First-principles data

Formula, Space group, Case, Functional, Remark, Result
monoclinic HfO2, P21/c, "C on O's site next to Sn on Hf's site, on the O site with 3 Hf neighbours at a mean 2.08 Å, net spin 2 μB at charge 0 and 1 μB at charge -1, in a metastable form at charge -1", HSE06 hybrid DFT, one charge is never the lowest (negative U); the spin is unsure; such energies were too low in their lab check, "vertical emission energy for radiative electron capture at charge state 0 1.50 eV; vertical optical ionization energy, electron to the conduction band, initial charge state -1 3.59 eV"
beta-Ga2O3, C2/m, "Cd on Ga's site, on the Ga site with 6 O neighbours at a mean 2.00 Å, net spin 1 μB at charge 0 and 0 μB at charge -1", HISS, the host also self-traps holes; such values missed their lab check, "vertical optical emission energy, defect to valence band, charge -1 before capture 0.44 eV; vertical photoionisation energy for hole release from charge state 0 2.78 eV"
HfZrO4, Pc, "vacancy of O next to a vacancy of Zr, on the O site with 1 Hf + 2 Zr neighbours at a mean 2.11 Å, net spin 1 μB at charge +1 and 0 μB at charge 0, in a metastable form at charge +1", DD-r2SCAN, the host also self-traps holes; such values missed their lab check, "vertical optical emission energy, defect to valence band, charge 0 before capture 0.10 eV; vertical photoionisation energy for hole release from charge state +1 2.80 eV"
cubic In2O3, -, "Hg(In), In site with O coordination number 6 and average bond distance 2.19 Å, supercell moment 0 μB for charge +1, 1 μB for charge 0", HISS, a lower electronic state was found; such values missed their lab check, "vertical emission energy for radiative electron capture at charge state +1 1.09 eV; vertical optical ionization energy, electron to the conduction band, initial charge state 0 3.32 eV"
4H-CSi, -, "V(Si)–B(C) complex, Si_h–C_k site pair, total magnetization 0 μ_B (q = +3) and 1 μ_B (q = +2)", DD-r2SCAN, it has rearranged away from the named sites; the spin is unsure; may be a broken-symmetry spin state; one charge is never the lowest (negative U); such values missed their lab check, "vertical emission energy for radiative electron capture at charge state +3 2.31 eV; vertical optical ionization energy, electron to the conduction band, initial charge state +2 3.05 eV; vertical optical emission energy, defect to valence band, charge +2 before capture 0.45 eV; vertical photoionisation energy for hole release from charge state +3 1.20 eV"
Si, -, "N(i)–As(Si) complex, spin-polarized, total moment 1 μB at charge state +1 and 0 μB at charge state 0", r2SCAN meta-GGA, one charge is never the lowest (negative U); one charge would lose its carrier to a band; such energies were too low in their lab check, vertical emission energy for radiative electron capture at charge state +1 0.50 eV; vertical photoionisation energy for hole release from charge state +1 0.28 eV